Computed values

RPBE//rev-vdW-DF2 predicts that the reaction Ru(CH2CHCHCH2)(PhEt)* + O* → Ru(cyclo[C(CH2CH2)CHCHCHCHCH])(CH2CHCHCH2)* + OH* on Ru(10-15) (PhEt: ethylbenzene) (remark: only an estimate, as no saddle converged; further bonds break past the saddle) has an activation barrier with respect to the separately adsorbed reactants of 2.14 eV.
transition-state theory on HSE06-D3(BJ)//r2SCAN+rVV10 predicts that the reaction MoF6 → MoF5* + F* at a full inhibitor layer of ethanol (bound by EtOH + OH* → C2H5O* + H2O; 5.4 per nm²) on amorphous Al2O3 with 7.2 OH per nm² (1.11 nm² cell, gas at 10 Pa) (remark: not checked against measurements; one patch of a glass that a learned potential made; the product can fall back, so it assumes a further step that takes 1 s; the slab has a lower form; with estimated vibrations) has a log10 of the site-normalized net reaction rate in s⁻¹ at 250 °C, with competing channels neglected of -17.3, a log10 of the site-normalized net reaction rate in s⁻¹ at 400 °C, with competing channels neglected of -16.3 and a log10 of the site-normalized net reaction rate in s⁻¹ at 550 °C, with competing channels neglected of -15.6.
r2SCAN meta-GGA gives an O atom (bonded to 1 Ga and 3 Zn; 3.03 Å from the defect) at an O vacancy (charge +2; the missing O was bonded to 1 Ga and 3 Zn; nearest metals Zn at 2.0 Å, Zn at 2.5 Å, Zn at 2.7 Å, Ga at 2.8 Å and Ga at 3.1 Å) in amorphous In-Ga-Zn-O (In:Ga:Zn = 1:3:6) (remark: such values missed their lab check; a learned potential made the glass; includes a lasting rearrangement of the glass) a ¹⁷O quadrupolar coupling constant C_Q of 2.59 MHz and an electric field gradient asymmetry parameter of 0.81.
HSE06 (partly with r2SCAN force constants) + T-matrix and Boltzmann transport predicts that C on Ga's site in β-Ga2O3 in C2/m (tetrahedral Ga site, charge +1, C relaxed off the site, no free-carrier scattering, 1e20 defects/cm³, 300 K, relaxation-time approximation) (remark: the same calculation in r2SCAN missed its lab check on dopants that give free carriers; the defect's scattering is probably a little low) has a phonon frequency at 50% thermal conductivity accumulation of 2.0 THz and a cutoff phonon mean free path for 50% accumulation of κ_lat of 77 nm.